| compound | case | theory | remark | result |
|---|---|---|---|---|
| bare RuAl(110) | Cl atom (bonded to Al and 2 Ru of the surface; one of 2 alike) of reacted GaCl3 (split into ClGa (on Ru) and 2 × Cl (on Al and Ru)), coverage 1.00 per nm² | r2SCAN+rVV10 | other products may be lower | Cl–Al bond length to the surface 2.41 Å; minimum Cl–Ru bond distance to the substrate 2.46 Å; longest Cl–Ru bond length to the surface 2.49 Å; z coordinate relative to the highest non-hydrogen atom of the slab without adsorbate 1.9 Å |
| Si(100)-(2×1) with one NH2 and one H coadsorbed on each dimer in a non-alternating arrangement along the row | Cl atom (bonded to Al; one of 3 alike) of intact adsorbed AlCl3, 0.85 nm⁻² coverage | r2SCAN+rVV10 | - | bonded Cl–Al distance 2.13 Å; z coordinate relative to the highest non-hydrogen atom of the slab without adsorbate 1.9 Å |
| clean AlN(10-10) surface | Cl atom (bonded to Al, and to Al of the surface) of intact adsorbed AlMe2Cl, 1.08 nm⁻² coverage | r2SCAN+rVV10 | at best metastable, as a reacted form is lower | bonded Cl–Al distance 2.36 Å; Cl–Al bond length to the surface 2.36 Å; z coordinate relative to the highest non-hydrogen atom of the slab without adsorbate 2.1 Å |
| Ir(111), with a quarter layer of O in fcc hollows (2×2) | Cl atom (in CH3AlCl; bonded to Al) of reacted AlMe2Cl (split into CH3AlCl (on Ir and O) and CH3 (on O)), coverage 0.98 per nm² | r2SCAN+rVV10 | other products may be lower | bonded Cl–Al distance 2.11 Å; z coordinate relative to the highest non-hydrogen atom of the slab without adsorbate 2.6 Å |
| structurally distorted (100)-oriented cubic TaN with a bare surface | Cl atom (bonded to Al, and to Ta of the surface; one of 2 alike) of intact adsorbed AlCl3, 0.65 nm⁻² coverage | r2SCAN+rVV10 | the thin slab distorts; the surface is metastable, as it has a lower form | bonded Cl–Al distance 2.21 Å; Cl–Ta bond length to the surface 2.65 Å; z coordinate relative to the highest non-hydrogen atom of the slab without adsorbate 2.0 Å |